First-principles data

- In3Pt2La3 [P-62m, hexagonal], (10-10) surface, film 20.2 angstroms in thickness: HSE06 (remark: doubtful) electronic density of states near the Fermi level (within about 0.2 eV) 0.546 states/eV per atom
- BaO3 [Aea2]: HSE06 calculated smallest direct gap 4.290 eV
- GaFe6Mn [P-6m2, hexagonal]: PBEsol (remark: doubtful) ΔHf -0.05 eV/atom
- Cu4HfMg [F-43m, cubic], substitutional Pt on the Cu site, substituted fraction x = 1/16: r2SCAN energy of substitution -1.45 eV
- Sc4Zr [C2/m], Ti substituting for Sc, 1 in 24: PBEsol electronic density of states near the Fermi level (within about 0.4 eV) 1.488 states/eV per atom
- ZrNbSe2Te2 [P2/m], Cl substituting for Te, 1 in 8: MACE-MPA-0 (machine-learned potential) (remark: doubtful: it includes the strain energy of another functional's geometry) energy of substitution -1.32 eV
- Mo2TiZrC4 [C2/m, monoclinic]: LDA (remark: doubtful: it includes the strain energy of another functional's geometry) ΔHf -0.50 eV/atom
- In2Ni2Ca [C2/m, monoclinic], (110) surface, film 11.1 angstroms in thickness: r2SCAN+rVV10 electronic density of states near the Fermi level (within about 0.2 eV) 0.642 states/eV per atom